Simulation summary

r2SCAN+rVV10 with HSE06 band edges run on CaAcAgTe3 [No. 11], substitutional La impurity at the Ca site finished: transition level above valence band (+1/0) = 1.45 eV, transition level below conduction band (+1/0) = 0.03 eV
hybrid DFT (HSE06) run on CaZn(CO3)2 [R-3], Zn vacancy finished: transition level above valence band (-1/-2) = 1.14 eV, transition level below conduction band (-1/-2) = 5.04 eV
DD-RSH-CAM run on CaAlTaO5 [No. 15], substitutional N impurity at the O site, on the 4e position, fractional coordinates 0, 0.07, 0.25 finished: transition level above valence band (+3/+2) = 2.62 eV, transition level below conduction band (+3/+2) = 4.65 eV, transition level above valence band (0/-1) = 3.44 eV, transition level below conduction band (0/-1) = 3.83 eV
hybrid DFT (HSE06) run on AgAl3As2Te2 [P-4m2], As on Al's site, site 2f at 0.5 0.5 0.28 (remark: further charges may be stable) finished: transition level above valence band (0/-2) = 1.24 eV, transition level below conduction band (0/-2) = 0.30 eV
hybrid DFT (HSE06) run on silicon(IV) oxide (SiO2) [No. 9], substitutional B impurity at the Si site, 4a site at (0, 0.13, 0) (remark: further charges may be stable) finished: transition level above valence band (0/-1) = 1.88 eV, transition level below conduction band (0/-1) = 5.62 eV
r2SCAN+rVV10 with HSE06 band edges run on Ag2CdSiTeSe3 [Cm], F on Se's site, site 2a at 0.85 0 0.7 finished: transition level above valence band (+1/0) = 1.19 eV, transition level below conduction band (+1/0) = 0.02 eV
r2SCAN+rVV10 with HSE06 band edges run on Sr4SbAsO [No. 107], Sb vacancy defect finished: transition level above valence band (+2/+1) = 0.59 eV, transition level below conduction band (+2/+1) = 1.15 eV, transition level above valence band (+1/0) = 1.73 eV, transition level below conduction band (+1/0) = 0.01 eV
r2SCAN with HSE06 band edges run on HfZrO4 [P21], interstitial Zr (remark: further charges may be stable) finished: transition level above valence band (+1/0) = 4.00 eV, transition level below conduction band (+1/0) = 1.71 eV